Relaxed structures from a DFT study of Ge at the (11-21)[1-100] symmetric tilt grain boundary in hcp Ru

They can include metastable forms and reference structures, such as a clean host or a free molecule. Learned potentials proposed many of the starting structures, and made any amorphous part.

A periodic cell (GeRu159), relaxed in r2SCAN with the first 28 atoms held:
160
Lattice="9.3673 0 0 -4.6836 8.9433 0 0 0 25.8807" pbc="T T T"
Ru 2.342 2.517 0
Ru 7.025 2.517 0
Ru 0 6.989 0
Ru 4.684 6.989 0
Ru 1.033 0.376 0.723
Ru 5.717 0.376 0.723
Ru -1.309 4.848 0.723
Ru 3.375 4.848 0.723
Ru 0.158 2.822 1.337
Ru 4.842 2.822 1.337
Ru -2.184 7.294 1.337
Ru 2.5 7.294 1.337
Ru 3.35 0.806 1.944
Ru 8.034 0.806 1.944
Ru 1.008 5.278 1.944
Ru 5.692 5.278 1.944
Ru 1.333 0.806 23.937
Ru 6.017 0.806 23.937
Ru -1.008 5.278 23.937
Ru 3.675 5.278 23.937
Ru -0.158 2.822 24.543
Ru 4.526 2.822 24.543
Ru -2.5 7.294 24.543
Ru 2.184 7.294 24.543
Ru 3.65 0.376 25.157
Ru 8.334 0.376 25.157
Ru 1.309 4.848 25.157
Ru 5.992 4.848 25.157
Ru 2.496 3.23 2.604
Ru 7.181 3.228 2.604
Ru 0.155 7.702 2.607
Ru 4.838 7.701 2.607
Ru 0.971 1.206 3.247
Ru 5.653 1.205 3.249
Ru -1.371 5.675 3.246
Ru 3.312 5.676 3.247
Ru 0.189 3.66 3.885
Ru 4.872 3.658 3.887
Ru -2.153 8.133 3.883
Ru 2.53 8.132 3.883
Ru 3.31 1.632 4.535
Ru 0.966 6.101 4.54
Ru 5.65 6.101 4.538
Ru 7.989 1.633 4.551
Ru 2.526 4.076 5.187
Ru 7.208 4.077 5.189
Ru 0.183 8.538 5.192
Ru 4.868 8.547 5.188
Ru 0.97 2.046 5.831
Ru 5.652 2.046 5.834
Ru -1.371 6.519 5.827
Ru 3.31 6.51 5.83
Ru 2.522 0.012 6.468
Ru 7.205 0.008 6.466
Ru 0.184 4.484 6.467
Ru 4.863 4.485 6.467
Ru 3.308 2.445 7.123
Ru 8.007 2.442 7.09
Ru 0.97 6.925 7.103
Ru 5.647 6.93 7.102
Ru 4.863 0.414 7.75
Ru -2.163 4.917 7.743
Ru 2.527 4.893 7.75
Ru 0.186 0.408 7.752
Ru 0.976 2.857 8.383
Ru 5.626 2.857 8.397
Ru -1.382 7.318 8.411
Ru 3.312 7.328 8.397
Ru 0.19 5.332 9.049
Ru 2.531 0.831 9.055
Ru 7.207 0.8 9.055
Ru 4.879 5.314 9.052
Ge -1.367 3.311 9.669
Ru 3.327 3.291 9.696
Ru -3.715 7.766 9.691
Ru 0.974 7.765 9.692
Ru 0.145 1.249 10.341
Ru 4.833 1.252 10.337
Ru 2.496 5.741 10.331
Ru -2.193 5.759 10.343
Ru 1.047 3.698 11.025
Ru 5.666 3.669 10.992
Ru -1.332 8.163 11.003
Ru 3.34 8.173 10.996
Ru 2.502 1.659 11.6
Ru 7.178 1.692 11.585
Ru 4.842 6.138 11.592
Ru 0.176 6.168 11.587
Ru 3.37 4.111 12.201
Ru -3.646 8.581 12.221
Ru 1.06 8.598 12.245
Ru -1.217 4.124 12.275
Ru -0.019 1.931 12.969
Ru 4.626 1.959 12.978
Ru -2.377 6.424 12.96
Ru 2.325 6.423 12.96
Ru 1.298 4.074 13.661
Ru 6.016 4.062 13.652
Ru -1.032 8.543 13.668
Ru 3.661 8.537 13.676
Ru 2.195 1.632 14.268
Ru 6.857 1.604 14.256
Ru -0.165 6.093 14.27
Ru 4.537 6.086 14.265
Ru -1.023 3.642 14.882
Ru 3.685 3.647 14.899
Ru -3.352 8.117 14.884
Ru 1.327 8.11 14.89
Ru -2.503 5.695 15.548
Ru 2.181 5.693 15.546
Ru -0.167 1.225 15.555
Ru 4.52 1.222 15.554
Ru 1.377 3.25 16.188
Ru 6.056 3.242 16.177
Ru -0.973 7.719 16.192
Ru 3.713 7.718 16.19
Ru 2.151 0.798 16.829
Ru 6.838 0.797 16.829
Ru -0.189 5.266 16.826
Ru 4.495 5.274 16.833
Ru -0.968 2.83 17.486
Ru 3.715 2.832 17.48
Ru -3.31 7.302 17.481
Ru 1.373 7.302 17.483
Ru -0.185 0.39 18.132
Ru 4.498 0.39 18.133
Ru -2.527 4.861 18.129
Ru 2.157 4.863 18.131
Ru 1.371 2.425 18.773
Ru 6.056 2.424 18.773
Ru -0.97 6.895 18.774
Ru 3.712 6.896 18.775
Ru -0.182 4.458 19.411
Ru 4.501 4.457 19.41
Ru -2.524 8.93 19.41
Ru 2.159 8.93 19.411
Ru -0.971 2.023 20.048
Ru 3.713 2.024 20.049
Ru -3.313 6.496 20.048
Ru 1.371 6.495 20.048
Ru 2.156 4.055 20.693
Ru 6.84 4.056 20.692
Ru -0.186 8.527 20.693
Ru 4.498 8.526 20.694
Ru 1.375 1.615 21.343
Ru 6.058 1.615 21.342
Ru -0.967 6.087 21.343
Ru 3.717 6.086 21.342
Ru -0.189 3.646 21.995
Ru 4.495 3.647 21.995
Ru -2.53 8.118 21.995
Ru 2.153 8.118 21.995
Ru 3.711 1.196 22.633
Ru 8.395 1.196 22.633
Ru 1.369 5.667 22.633
Ru 6.053 5.667 22.632
Ru 2.186 3.223 23.274
Ru 6.869 3.223 23.273
Ru -0.157 7.695 23.273
Ru 4.527 7.695 23.273

A slab (GeRu159, net moment 3.8 μB), relaxed in r2SCAN with the first 28 atoms held:
160
Lattice="9.3673 0 0 -4.6836 8.9433 0 0 0 37.85" pbc="T T F"
Ru 1.324 0.808 16.659
Ru 6.008 0.808 16.659
Ru -1.018 5.279 16.659
Ru 3.666 5.279 16.659
Ru -0.171 2.824 17.26
Ru 4.512 2.824 17.26
Ru -2.513 7.295 17.26
Ru 2.17 7.295 17.26
Ru 3.639 0.375 17.881
Ru 8.323 0.375 17.881
Ru 1.298 4.847 17.881
Ru 5.981 4.847 17.881
Ru 2.342 2.521 18.608
Ru 7.025 2.521 18.608
Ru 0 6.993 18.608
Ru 4.683 6.993 18.608
Ru 1.017 0.392 19.326
Ru 5.701 0.392 19.326
Ru -1.324 4.863 19.326
Ru 3.359 4.863 19.326
Ru 0.151 2.844 19.934
Ru 4.834 2.844 19.934
Ru -2.191 7.316 19.934
Ru 2.492 7.316 19.934
Ru 3.34 0.829 20.549
Ru 8.024 0.829 20.549
Ru 0.998 5.301 20.549
Ru 5.682 5.301 20.549
Ge 1.322 4.019 6.516
Ru 6.058 4.052 6.482
Ru -0.971 8.51 6.494
Ru 3.729 8.535 6.49
Ru 2.127 1.626 7.038
Ru 6.824 1.6 7.042
Ru -0.177 6.086 7.043
Ru 4.51 6.131 7.064
Ru -0.999 3.652 7.647
Ru 3.761 3.688 7.615
Ru -3.287 8.148 7.624
Ru 1.373 8.134 7.611
Ru 4.495 1.209 8.218
Ru -2.515 5.694 8.22
Ru 2.18 5.716 8.25
Ru -0.188 1.202 8.254
Ru 6.021 3.259 8.892
Ru -0.988 7.719 8.914
Ru 3.695 7.743 8.932
Ru 1.339 3.239 8.962
Ru 2.139 0.819 9.536
Ru 6.817 0.822 9.543
Ru -0.195 5.288 9.55
Ru 4.489 5.296 9.542
Ru -0.977 2.843 10.194
Ru 3.702 2.85 10.185
Ru -3.316 7.31 10.199
Ru 1.366 7.318 10.205
Ru -0.198 0.408 10.849
Ru 4.483 0.398 10.835
Ru -2.54 4.877 10.84
Ru 2.145 4.885 10.836
Ru 1.366 2.435 11.498
Ru 6.046 2.436 11.502
Ru -0.978 6.901 11.495
Ru 3.705 6.911 11.502
Ru 6.83 0 12.132
Ru -0.193 4.467 12.129
Ru 4.488 4.466 12.126
Ru -2.533 8.941 12.136
Ru -0.984 2.032 12.772
Ru 3.705 2.032 12.764
Ru -3.324 6.501 12.767
Ru 1.363 6.502 12.768
Ru 2.148 4.063 13.415
Ru 6.829 4.063 13.412
Ru -0.197 8.533 13.409
Ru 4.49 8.535 13.413
Ru 1.364 1.623 14.061
Ru 6.047 1.62 14.064
Ru -0.977 6.091 14.064
Ru 3.706 6.091 14.065
Ru -0.199 3.651 14.714
Ru 4.485 3.651 14.714
Ru -2.542 8.123 14.713
Ru 2.143 8.123 14.718
Ru 3.701 1.199 15.352
Ru 8.385 1.199 15.354
Ru 1.358 5.67 15.354
Ru 6.043 5.668 15.355
Ru 2.177 3.227 15.993
Ru 6.861 3.226 15.996
Ru -0.165 7.698 15.995
Ru 4.519 7.698 15.997
Ru 2.49 3.248 21.212
Ru 7.174 3.248 21.212
Ru 0.148 7.72 21.212
Ru 4.832 7.719 21.212
Ru 5.645 1.222 21.85
Ru -1.38 5.693 21.85
Ru 3.304 5.693 21.85
Ru 0.962 1.221 21.85
Ru 0.177 3.672 22.487
Ru 4.861 3.672 22.487
Ru -2.165 8.143 22.486
Ru 2.519 8.143 22.486
Ru 3.298 1.64 23.141
Ru 7.982 1.64 23.141
Ru 0.956 6.112 23.141
Ru 5.64 6.112 23.141
Ru 2.517 4.081 23.789
Ru 7.201 4.081 23.789
Ru 0.175 8.552 23.789
Ru 4.859 8.552 23.789
Ru 0.957 2.053 24.435
Ru 5.641 2.053 24.435
Ru -1.385 6.524 24.435
Ru 3.299 6.524 24.435
Ru 2.515 0.02 25.076
Ru 7.198 0.02 25.076
Ru 0.173 4.492 25.076
Ru 4.856 4.492 25.076
Ru 3.3 2.455 25.716
Ru 7.983 2.456 25.716
Ru 0.958 6.927 25.716
Ru 5.642 6.927 25.716
Ru 0.176 0.423 26.351
Ru 4.86 0.423 26.351
Ru -2.166 4.894 26.351
Ru 2.518 4.894 26.351
Ru 0.955 2.869 27.009
Ru 5.639 2.869 27.009
Ru -1.387 7.341 27.009
Ru 3.297 7.341 27.009
Ru 2.52 0.831 27.649
Ru 7.203 0.831 27.649
Ru 0.178 5.302 27.649
Ru 4.861 5.302 27.649
Ru -1.389 3.279 28.304
Ru 3.294 3.279 28.304
Ru -3.731 7.751 28.304
Ru 0.953 7.751 28.304
Ru 0.163 1.25 28.927
Ru 4.847 1.25 28.927
Ru -2.178 5.721 28.927
Ru 2.505 5.721 28.927
Ru 0.974 3.681 29.625
Ru 5.657 3.682 29.624
Ru -1.368 8.153 29.625
Ru 3.316 8.153 29.624
Ru 2.541 1.672 30.236
Ru 7.224 1.672 30.236
Ru 0.199 6.144 30.236
Ru 4.883 6.144 30.236
Ru -1.375 4.098 30.796
Ru 3.309 4.098 30.796
Ru -3.717 8.57 30.795
Ru 0.967 8.57 30.795
Ru 0.185 2.038 31.352
Ru 4.869 2.038 31.351
Ru -2.157 6.509 31.352
Ru 2.527 6.51 31.352

A slab (GeRu160, net moment 3.5 μB), relaxed in r2SCAN with the first 28 atoms held:
161
Lattice="9.3673 0 0 -4.6836 8.9433 0 0 0 37.85" pbc="T T F"
Ru 1.324 0.808 16.659
Ru 6.008 0.808 16.659
Ru -1.018 5.279 16.659
Ru 3.666 5.279 16.659
Ru -0.171 2.824 17.26
Ru 4.512 2.824 17.26
Ru -2.513 7.295 17.26
Ru 2.17 7.295 17.26
Ru 3.639 0.375 17.881
Ru 8.323 0.375 17.881
Ru 1.298 4.847 17.881
Ru 5.981 4.847 17.881
Ru 2.342 2.521 18.608
Ru 7.025 2.521 18.608
Ru 0 6.993 18.608
Ru 4.683 6.993 18.608
Ru 1.017 0.392 19.326
Ru 5.701 0.392 19.326
Ru -1.324 4.863 19.326
Ru 3.359 4.863 19.326
Ru 0.151 2.844 19.934
Ru 4.834 2.844 19.934
Ru -2.191 7.316 19.934
Ru 2.492 7.316 19.934
Ru 3.34 0.829 20.549
Ru 8.024 0.829 20.549
Ru 0.998 5.301 20.549
Ru 5.682 5.301 20.549
Ge -0.153 1.976 5.853
Ru 1.363 4.037 6.445
Ru 5.998 4.045 6.483
Ru -0.952 8.531 6.494
Ru 3.729 8.526 6.458
Ru 2.15 1.605 7.034
Ru 6.824 1.628 7.022
Ru -0.18 6.111 7.06
Ru 4.479 6.131 7.054
Ru -0.991 3.701 7.617
Ru 3.701 3.667 7.594
Ru -3.287 8.118 7.634
Ru 1.392 8.15 7.599
Ru 4.517 1.211 8.241
Ru -2.533 5.693 8.224
Ru 2.174 5.709 8.234
Ru -0.174 1.193 8.288
Ru 1.355 3.269 8.906
Ru 6.038 3.257 8.906
Ru -0.99 7.738 8.924
Ru 3.698 7.727 8.927
Ru 2.138 0.819 9.542
Ru 6.832 0.824 9.538
Ru 4.483 5.282 9.541
Ru -0.201 5.298 9.556
Ru -0.974 2.845 10.199
Ru 3.701 2.835 10.196
Ru -3.317 7.313 10.198
Ru 1.369 7.316 10.196
Ru 4.486 0.405 10.844
Ru -2.539 4.882 10.838
Ru 2.143 4.879 10.832
Ru -0.196 0.404 10.861
Ru 1.362 2.438 11.495
Ru 6.049 2.435 11.491
Ru -0.977 6.908 11.502
Ru 3.704 6.903 11.502
Ru -0.195 4.469 12.131
Ru 4.489 4.465 12.126
Ru -2.533 8.941 12.134
Ru 2.149 8.939 12.131
Ru -0.984 2.033 12.77
Ru 3.705 2.03 12.767
Ru -3.323 6.501 12.768
Ru 1.362 6.503 12.766
Ru 2.147 4.062 13.41
Ru 6.829 4.062 13.41
Ru -0.195 8.535 13.416
Ru 4.489 8.535 13.413
Ru 1.363 1.622 14.065
Ru 6.047 1.62 14.064
Ru -0.978 6.09 14.066
Ru 3.707 6.091 14.063
Ru 4.485 3.65 14.715
Ru -0.199 3.651 14.715
Ru -2.541 8.123 14.716
Ru 2.143 8.122 14.716
Ru 3.7 1.199 15.355
Ru 8.385 1.198 15.355
Ru 1.36 5.67 15.352
Ru 6.043 5.67 15.354
Ru 2.178 3.227 15.994
Ru 6.862 3.226 15.996
Ru -0.164 7.698 15.996
Ru 4.519 7.697 15.998
Ru 2.49 3.248 21.213
Ru 7.174 3.248 21.212
Ru 0.148 7.72 21.213
Ru 4.832 7.719 21.212
Ru 0.961 1.221 21.85
Ru 5.645 1.222 21.85
Ru -1.38 5.693 21.85
Ru 3.304 5.693 21.85
Ru 0.177 3.672 22.486
Ru 4.861 3.672 22.487
Ru -2.165 8.143 22.486
Ru 2.519 8.143 22.487
Ru 3.298 1.64 23.141
Ru 7.982 1.64 23.141
Ru 0.957 6.112 23.141
Ru 5.64 6.111 23.141
Ru 2.517 4.081 23.789
Ru 7.201 4.081 23.789
Ru 0.175 8.552 23.789
Ru 4.859 8.552 23.789
Ru 0.957 2.053 24.435
Ru 5.641 2.053 24.435
Ru -1.385 6.524 24.435
Ru 3.299 6.524 24.435
Ru 2.515 0.02 25.076
Ru 7.198 0.02 25.076
Ru 0.173 4.492 25.076
Ru 4.857 4.492 25.076
Ru 3.3 2.455 25.716
Ru 7.984 2.456 25.716
Ru 0.958 6.927 25.716
Ru 5.642 6.927 25.716
Ru 0.176 0.423 26.351
Ru 4.86 0.423 26.351
Ru -2.165 4.894 26.351
Ru 2.518 4.894 26.351
Ru 0.955 2.869 27.009
Ru 5.639 2.869 27.009
Ru -1.387 7.341 27.009
Ru 3.297 7.341 27.009
Ru 2.52 0.831 27.649
Ru 7.203 0.831 27.649
Ru 0.178 5.302 27.649
Ru 4.861 5.302 27.649
Ru -1.389 3.279 28.304
Ru 3.294 3.279 28.304
Ru -3.731 7.751 28.304
Ru 0.953 7.751 28.304
Ru 0.164 1.25 28.927
Ru 4.848 1.25 28.927
Ru -2.178 5.721 28.927
Ru 2.506 5.721 28.927
Ru 0.974 3.682 29.625
Ru 5.657 3.682 29.625
Ru -1.368 8.153 29.625
Ru 3.316 8.153 29.624
Ru 2.541 1.672 30.236
Ru 7.225 1.672 30.236
Ru 0.2 6.144 30.236
Ru 4.883 6.144 30.236
Ru -1.375 4.098 30.796
Ru 3.309 4.098 30.796
Ru -3.717 8.57 30.796
Ru 0.967 8.57 30.796
Ru 0.185 2.038 31.352
Ru 4.869 2.038 31.351
Ru -2.157 6.509 31.352
Ru 2.527 6.51 31.352

A slab (GeRu159, net moment 3.6 μB), relaxed in r2SCAN with the first 28 atoms held:
160
Lattice="9.3673 0 0 -4.6836 8.9433 0 0 0 37.85" pbc="T T F"
Ru 1.324 0.808 16.659
Ru 6.008 0.808 16.659
Ru -1.018 5.279 16.659
Ru 3.666 5.279 16.659
Ru -0.171 2.824 17.26
Ru 4.512 2.824 17.26
Ru -2.513 7.295 17.26
Ru 2.17 7.295 17.26
Ru 3.639 0.375 17.881
Ru 8.323 0.375 17.881
Ru 1.298 4.847 17.881
Ru 5.981 4.847 17.881
Ru 2.342 2.521 18.608
Ru 7.025 2.521 18.608
Ru 0 6.993 18.608
Ru 4.683 6.993 18.608
Ru 1.017 0.392 19.326
Ru 5.701 0.392 19.326
Ru -1.324 4.863 19.326
Ru 3.359 4.863 19.326
Ru 0.151 2.844 19.934
Ru 4.834 2.844 19.934
Ru -2.191 7.316 19.934
Ru 2.492 7.316 19.934
Ru 3.34 0.829 20.549
Ru 8.024 0.829 20.549
Ru 0.998 5.301 20.549
Ru 5.682 5.301 20.549
Ru 6.047 4.056 6.49
Ru -0.976 8.499 6.493
Ru 3.721 8.526 6.487
Ru 6.836 1.615 7.039
Ru 2.167 1.626 7.079
Ru -0.168 6.08 7.121
Ru 4.486 6.111 7.074
Ru -3.296 8.142 7.617
Ru 1.386 8.142 7.606
Ru -0.999 3.683 7.681
Ru 3.755 3.69 7.665
Ru -0.187 1.235 8.224
Ru 4.509 1.204 8.225
Ru -2.535 5.705 8.237
Ru 2.15 5.693 8.218
Ru 1.336 3.265 8.902
Ru 6.029 3.266 8.89
Ru -0.98 7.706 8.913
Ru 3.687 7.736 8.925
Ru 2.14 0.823 9.533
Ru 6.817 0.816 9.542
Ru -0.197 5.277 9.574
Ru 4.492 5.295 9.563
Ru -0.979 2.84 10.203
Ru 3.709 2.842 10.193
Ru -3.316 7.317 10.205
Ru 1.368 7.307 10.192
Ru -0.196 0.406 10.845
Ru 4.49 0.396 10.838
Ru -2.542 4.881 10.843
Ru 2.149 4.879 10.833
Ru 1.366 2.441 11.472
Ru 6.046 2.435 11.502
Ru -0.981 6.904 11.504
Ru 3.706 6.905 11.501
Ru 2.148 0.003 12.133
Ru -0.194 4.465 12.137
Ru 4.489 4.463 12.135
Ru 2.148 8.939 12.128
Ru -0.982 2.029 12.768
Ru 3.707 2.03 12.765
Ru -3.324 6.504 12.77
Ru 1.363 6.502 12.766
Ru 2.144 4.06 13.408
Ru 6.832 4.063 13.413
Ru -0.194 8.532 13.411
Ru 4.489 8.537 13.411
Ru 1.364 1.623 14.062
Ru 6.048 1.618 14.062
Ru -0.977 6.092 14.068
Ru 3.705 6.092 14.067
Ru -0.2 3.648 14.714
Ru 4.485 3.651 14.716
Ru -2.541 8.123 14.716
Ru 2.143 8.123 14.717
Ru 3.702 1.199 15.352
Ru 8.385 1.198 15.354
Ru 1.359 5.67 15.355
Ru 6.043 5.669 15.355
Ru 2.178 3.227 15.994
Ru 6.861 3.226 15.995
Ru -0.165 7.698 15.995
Ru 4.519 7.699 15.996
Ru 2.49 3.248 21.213
Ru 7.174 3.247 21.212
Ru 0.148 7.72 21.212
Ru 4.832 7.719 21.211
Ru 0.962 1.22 21.848
Ru 5.645 1.221 21.85
Ru -1.38 5.693 21.849
Ru 3.304 5.693 21.85
Ru 0.178 3.672 22.487
Ru 4.86 3.673 22.486
Ru -2.164 8.143 22.487
Ru 2.52 8.144 22.489
Ru 3.299 1.64 23.141
Ru 7.983 1.64 23.141
Ru 0.957 6.112 23.142
Ru 5.64 6.111 23.142
Ru 2.516 4.083 23.789
Ru 7.2 4.082 23.79
Ru 0.175 8.552 23.789
Ru 4.86 8.552 23.792
Ru 0.959 2.053 24.435
Ru 5.642 2.054 24.431
Ru -1.385 6.524 24.437
Ru 3.3 6.524 24.437
Ru 2.514 0.019 25.075
Ru 7.199 0.02 25.077
Ru 0.17 4.493 25.072
Ru 4.859 4.491 25.076
Ru 3.303 2.458 25.712
Ru 7.985 2.456 25.715
Ru 0.958 6.929 25.715
Ru 5.641 6.925 25.72
Ru 0.175 0.421 26.349
Ru 4.861 0.425 26.349
Ru -2.164 4.896 26.36
Ru 2.517 4.898 26.356
Ru 0.956 2.867 26.989
Ru 5.639 2.868 27.006
Ru -1.386 7.345 27.012
Ru 3.296 7.342 27.017
Ru 2.52 0.832 27.652
Ru 7.207 0.835 27.654
Ru 0.18 5.306 27.651
Ru 4.856 5.297 27.654
Ru -1.381 3.286 28.313
Ru 3.292 3.281 28.308
Ru -3.73 7.745 28.309
Ru 0.954 7.76 28.294
Ru 0.168 1.247 28.922
Ru 4.847 1.256 28.924
Ru -2.176 5.72 28.943
Ru 2.508 5.732 28.942
Ru 0.979 3.655 29.56
Ru 5.67 3.672 29.608
Ru -1.378 8.155 29.623
Ru 3.327 8.17 29.614
Ru 2.551 1.636 30.215
Ru 7.229 1.668 30.249
Ru 0.163 6.163 30.231
Ru 4.855 6.129 30.255
Ru -1.39 4.089 30.826
Ru 3.302 4.067 30.814
Ru -3.735 8.591 30.795
Ru 0.973 8.573 30.789
Ru 0.2 2.044 31.391
Ru 4.886 2.049 31.354
Ru -2.213 6.509 31.366
Ru 2.515 6.499 31.405
Ge 0.999 4.438 31.997

A slab (Ru160, net moment 5.5 μB), relaxed in r2SCAN with the first 28 atoms held:
160
Lattice="9.3673 0 0 -4.6836 8.9433 0 0 0 37.85" pbc="T T F"
Ru 1.324 0.808 16.659
Ru 6.008 0.808 16.659
Ru -1.018 5.279 16.659
Ru 3.666 5.279 16.659
Ru -0.171 2.824 17.26
Ru 4.512 2.824 17.26
Ru -2.513 7.295 17.26
Ru 2.17 7.295 17.26
Ru 3.639 0.375 17.881
Ru 8.323 0.375 17.881
Ru 1.298 4.847 17.881
Ru 5.981 4.847 17.881
Ru 2.342 2.521 18.608
Ru 7.025 2.521 18.608
Ru 0 6.993 18.608
Ru 4.683 6.993 18.608
Ru 1.017 0.392 19.326
Ru 5.701 0.392 19.326
Ru -1.324 4.863 19.326
Ru 3.359 4.863 19.326
Ru 0.151 2.844 19.934
Ru 4.834 2.844 19.934
Ru -2.191 7.316 19.934
Ru 2.492 7.316 19.934
Ru 3.34 0.829 20.549
Ru 8.024 0.829 20.549
Ru 0.998 5.301 20.549
Ru 5.682 5.301 20.549
Ru 6.048 4.059 6.49
Ru -0.974 8.502 6.492
Ru 3.721 8.525 6.488
Ru 6.836 1.615 7.039
Ru 2.166 1.622 7.079
Ru -0.168 6.08 7.121
Ru 4.486 6.111 7.074
Ru -3.296 8.141 7.618
Ru 1.386 8.142 7.607
Ru -1 3.682 7.681
Ru 3.755 3.692 7.666
Ru -0.187 1.236 8.224
Ru 4.509 1.205 8.226
Ru -2.535 5.705 8.238
Ru 2.15 5.693 8.217
Ru 1.337 3.265 8.901
Ru 6.029 3.266 8.892
Ru -0.98 7.706 8.912
Ru 3.687 7.736 8.926
Ru 2.138 0.823 9.534
Ru 6.817 0.816 9.542
Ru -0.197 5.278 9.574
Ru 4.492 5.294 9.564
Ru -0.979 2.84 10.203
Ru 3.709 2.842 10.193
Ru -3.316 7.317 10.205
Ru 1.368 7.308 10.193
Ru -0.196 0.406 10.846
Ru 4.49 0.396 10.838
Ru -2.542 4.881 10.844
Ru 2.149 4.879 10.834
Ru 1.366 2.441 11.472
Ru 6.046 2.435 11.502
Ru -0.981 6.904 11.504
Ru 3.706 6.905 11.501
Ru 2.148 0.003 12.134
Ru -0.194 4.465 12.137
Ru 4.489 4.463 12.135
Ru 2.147 8.939 12.128
Ru -0.982 2.029 12.768
Ru 3.706 2.03 12.766
Ru -3.324 6.504 12.77
Ru 1.363 6.502 12.766
Ru 2.144 4.06 13.408
Ru 6.832 4.063 13.413
Ru -0.194 8.532 13.411
Ru 4.489 8.537 13.411
Ru 1.364 1.622 14.062
Ru 6.048 1.618 14.062
Ru -0.977 6.092 14.068
Ru 3.705 6.091 14.067
Ru -0.2 3.648 14.715
Ru 4.484 3.651 14.716
Ru -2.541 8.123 14.716
Ru 2.143 8.123 14.717
Ru 3.702 1.199 15.352
Ru 8.385 1.198 15.354
Ru 1.359 5.669 15.355
Ru 6.043 5.669 15.355
Ru 2.178 3.227 15.994
Ru 6.861 3.226 15.996
Ru -0.165 7.698 15.996
Ru 4.519 7.699 15.996
Ru 2.49 3.248 21.213
Ru 7.174 3.247 21.212
Ru 0.148 7.72 21.213
Ru 4.833 7.719 21.212
Ru 0.96 1.222 21.851
Ru 5.645 1.221 21.85
Ru -1.38 5.693 21.85
Ru 3.304 5.693 21.851
Ru 0.178 3.672 22.486
Ru 4.861 3.673 22.487
Ru -2.165 8.143 22.488
Ru 2.519 8.144 22.488
Ru 3.299 1.64 23.141
Ru 7.983 1.639 23.14
Ru 0.957 6.112 23.142
Ru 5.641 6.112 23.143
Ru 2.517 4.082 23.787
Ru 7.201 4.08 23.79
Ru 0.177 8.551 23.79
Ru 4.858 8.551 23.789
Ru 0.959 2.049 24.431
Ru 5.64 2.054 24.431
Ru -1.385 6.524 24.436
Ru 3.299 6.523 24.436
Ru 2.516 0.017 25.076
Ru 7.199 0.021 25.077
Ru 0.172 4.493 25.072
Ru 4.858 4.491 25.078
Ru 3.297 2.456 25.716
Ru 7.986 2.458 25.713
Ru 0.959 6.927 25.718
Ru 5.64 6.927 25.719
Ru 4.859 0.423 26.35
Ru 0.177 0.419 26.354
Ru -2.166 4.897 26.354
Ru 2.519 4.898 26.357
Ru 0.959 2.865 26.988
Ru 5.638 2.867 27.011
Ru -1.387 7.34 27.016
Ru 3.297 7.346 27.017
Ru 7.202 0.843 27.647
Ru 0.178 5.303 27.646
Ru 2.518 0.829 27.659
Ru 4.857 5.3 27.655
Ru -1.389 3.271 28.294
Ru 3.293 3.277 28.302
Ru -3.727 7.746 28.31
Ru 0.953 7.752 28.299
Ru 0.165 1.245 28.915
Ru 4.847 1.251 28.923
Ru -2.17 5.711 28.944
Ru 2.518 5.73 28.942
Ru 0.971 3.677 29.6
Ru 5.66 3.676 29.605
Ru -1.368 8.149 29.629
Ru 3.32 8.175 29.611
Ru 2.534 1.648 30.237
Ru 7.221 1.678 30.25
Ru 0.171 6.133 30.246
Ru 4.866 6.14 30.247
Ru -1.364 4.082 30.815
Ru 3.258 4.089 30.824
Ru -3.731 8.586 30.808
Ru 0.981 8.586 30.786
Ru 4.862 2.055 31.344
Ru 0.183 2.05 31.371
Ru -2.189 6.495 31.372
Ru 2.524 6.486 31.405
Ru 0.948 4.497 32.013
